Calculated properties

GGA-PBEsol gives tetragonal NaCuS in P4/nmm (under biaxial strain of +2% in the (001) plane) an out-of-plane strain normal to (001) of -1.699 %.
GGA-PBE gives chalcopyrite CuGaSe2 (under biaxial strain of +2% in the (001) plane) an out-of-plane strain normal to (001) of -2.328 %.